We ran PBEsol on rescaled r2SCAN geometries on the Ta_Al + O_i defect complex in Al (Fm-3m) (108-site supercell, pair separation 2.16 Å, 3 common host neighbors, O coordinated by 3 Al) (remark: not checked against measurements; takes r2SCAN's k-mesh correction, which is too large for this functional; the interaction reaches far, so further shells and periodic images may matter) and found that its pair binding energy (positive when binding is favorable) is -0.506 eV.

We ran PBEsol on rescaled r2SCAN geometries on the interstitial-interstitial H–O complex in Cu (Fm-3m) (108-atom host supercell) (remark: not checked against measurements) and found that its binding energy of the lowest-energy configuration found (positive = attractive) is 0.027 eV.

When one Cu atom on suspended single-layer 1H-MoS2 with one O substituting for S on the upper side is calculated with rev-vdW-DF2 on r2SCAN+rVV10 geometries (remark: the same calculation in r2SCAN+rVV10 missed its lab check), the adsorption energy at the most stable site, relative to the isolated atom (positive = bound) is 1.34 eV, the transition-state energy for penetration relative to the free atom is 3.13 eV, the lowest-energy-site energy with respect to an adatom on the pristine monolayer is 0.02 eV and the transition-state energy for passing through the sheet, relative to an adatom on the pristine sheet is 4.48 eV.

We ran rev-vdW-DF2 on r2SCAN+rVV10 geometries on single Ru atom on freestanding pristine monolayer MoS2 in the 1H phase (remark: the same calculation in r2SCAN+rVV10 missed its lab check) and found that its adsorption energy at the most stable site, relative to the isolated atom (positive = bound) is 3.20 eV and its transition-state energy for penetration relative to the free atom is -0.12 eV.

We ran r2SCAN+rVV10 on one Ag atom on a suspended 1H-MoS2 monolayer having a single upper-face S vacancy, with 2% biaxial tensile strain (remark: this method missed its lab check) and found that its adsorption energy at the most stable site, relative to the isolated atom (positive = bound) is 2.86 eV, its transition-state energy for penetration relative to the free atom is 2.13 eV, its ΔE at the most stable site vs. bulk Ag is 0.30 eV, its transition-state energy of through-layer migration, bulk silver as reference is 5.30 eV, its lowest-energy-site energy with respect to an adatom on the pristine monolayer is -2.00 eV and its transition-state energy for passing through the sheet, relative to an adatom on the pristine sheet is 3.00 eV.

We ran RPBE on r2SCAN+rVV10 geometries on one W atom on free-standing graphene with a divacancy rebuilt as three pentagons and three heptagons (remark: the same calculation in r2SCAN+rVV10 missed its lab check) and found that its adsorption energy at the most stable site, relative to the isolated atom (positive = bound) is 2.12 eV, its transition-state energy for penetration relative to the free atom is 0.55 eV, its lowest-energy-site energy with respect to an adatom on the pristine monolayer is -2.07 eV and its transition-state energy for passing through the sheet, relative to an adatom on the pristine sheet is 0.60 eV.

We ran r2SCAN+rVV10 on lone Y atom on a substrate-free pristine 1T-PtS2 single layer (remark: this method missed its lab check) and found that its adsorption energy at the most stable site, relative to the isolated atom (positive = bound) is 6.27 eV, its transition-state energy for penetration relative to the free atom is -3.29 eV, its ΔE at the most stable site vs. bulk Y is -1.94 eV and its transition-state energy of through-layer migration, bulk yttrium as reference is 1.04 eV.

When single Rh atom on freestanding pristine monolayer NbS2 in the 1H phase is calculated with r2SCAN+rVV10 on rev-vdW-DF2 geometries (remark: this method missed its lab check; noisy, as this method makes the sheet falsely magnetic), the adsorption energy at the most stable site, relative to the isolated atom (positive = bound) is 4.79 eV and the transition-state energy for penetration relative to the free atom is -1.76 eV.